Si(100)-(2×1), with one F on each dimer atom, etch step (*Ge)(*Si)(*SiF)SiF + F2(g) → (*Si)(*SiF)SiF2 + *GeF (F2 breaking the Si-Ge back bond; Ge in place of one of the site's Si neighbours), 1.18 nm² cell
functional: r²SCAN+rVV10
remark: not checked against measurements
ΔE (separated reactants → product): -6.52 eV

the reaction Ru(acac)2(CO)2* → Ru(acac)(CO)2* + acac* on Ru(10-11), acac: acetylacetonate
functional: RPBE//rev-vdW-DF2
remark: this method puts whole depositions too far uphill
reaction energy for separately adsorbed reactants and products: -1.61 eV

reaction Al(N(CH3)2)2(iPr-amd)* → Al(N(CH3)2)(iPr-amd)* + N(CH3)2* on Al-terminated NiAl(100), iPr-amd: N,N'-diisopropylacetamidinate
functional: rev-vdW-DF2
remark: this method puts whole depositions too far uphill
reaction energy for separately adsorbed reactants and products: -0.57 eV

Rh(CH2CHCH2)(a) → Rh(a) + CH2CHCH2(a) on the (100) face of rhodium
functional: r²SCAN+rVV10//rev-vdW-DF2
remark: this method puts whole depositions too far uphill
reaction energy for separately adsorbed reactants and products: -0.12 eV